Simulation summary

formula & space group & case & theory & result \\
\hline
Ag3Cu3Pa4Ta2N12 & P-62m & - & HSE & heat of formation -0.90 eV per atom \\
Sc2BeB3 & P6/mmm & spin-orbit: if heavy & phonons alone in r²SCAN, at 300 K & resistivity due to electron-phonon scattering at 300 K 20.77 μΩ-cm; electron λ_mfp (300 K, r2SCAN, any SOC correction applied) 7.1 nm \\
PbSn2O6 & P4_2/mnm & - & HSE & computed lowest direct bandgap 1.69 eV; computed Eg (with SOC) 1.71 eV \\
Cu10Mn3S8 & Cc & - & HSE & computed bandgap 1.93 eV \\